Calculated properties

crystal  system  method  remark  result
the gas-phase dissociation 4-FC6H4NH2 → C6H4F (SMILES Fc1cc[c]cc1) + NH2  parent molecule: 4-fluoroaniline  r2SCAN-D4//ωB97X-D3(BJ)  not checked against measurements  bond dissociation energy (BDE) at 0 K 4.16 eV
isolated neutral C–Ni diatomic system  projectile: C, target: Ni at rest, energy: lab frame, scattering: classical, potential: repulsive part, state: lowest found  scalar-relativistic r2SCAN  not checked against measurements  nuclear contribution to the stopping cross section at 120 eV 60.3 eV Å²; nuclear contribution to the stopping cross section at 361 eV 108 eV Å²; nuclear contribution to the stopping cross section at 1205 eV 172 eV Å²; nuclear contribution to the stopping cross section at 3614 eV 213 eV Å²